Calculated properties

crystal  theory  remark  energy of oxygen in the adsorbed state [eV]
Ir3Ru/Ru(0001) under −1.2% strain at 85 °C and 10000 Pa  RPBE  counted from water less hydrogen  0.80